compound  system  theory  remark  result
bond scission of adsorbed CH$_{3}$ that gives CH$_{2}$* and H* on ruthenium (10$\bar{1}$1)  -  harmonic transition-state theory on optB88-vdW//rev-vdW-DF2  the same calculation in rev-vdW-DF2 missed its lab check on barriers  log10 of the forward rate constant in s⁻¹ (200 °C) 8.9; log10 of the forward rate constant in s⁻¹ (300 °C) 9.6; log10 of the forward rate constant in s⁻¹ (400 °C) 10.1; log10 of the backward rate constant in s⁻¹ (300 °C, per site at unit coverages) 7.0
gaseous Ni(MeCp)(OH)⁻  doublet, anion of: hydroxo(methylcyclopentadienyl)nickel  ωB97X-D3(BJ)  -  shortest Ni-C distance (center to ligand) 2.057 Å; longest Ni-C distance (center to ligand) 2.690 Å; Ni-O distance 1.850 Å; MeCp-Ni-O angle 160 degrees
wurtzite Al0.67Sc0.33N with B on 12.5% of the cation sites  stress-free, one quasi-random Al26Sc16B6N48 cell, lowest unconstrained path found for polarization reversal in 48 formula units  GGA-PBEsol  not checked against measurements  switching barrier 56.3 meV per formula unit
Ni(CO)$_{3}$ dissociation into Ni(CO)$_{2}$ and CO on the Ni-terminated (100) surface of δ-Ni$_{2}$Si (lattice axes b < a < c)  -  harmonic transition-state theory on optB88-vdW//rev-vdW-DF2  the same calculation in rev-vdW-DF2 missed its lab check on barriers  log10 of the forward rate constant in s⁻¹ (200 °C) 9.6; log10 of the forward rate constant in s⁻¹ (300 °C) 10.2; log10 of the forward rate constant in s⁻¹ (400 °C) 10.7; log10 of the backward rate constant in s⁻¹ (300 °C, per site at unit coverages) 8.4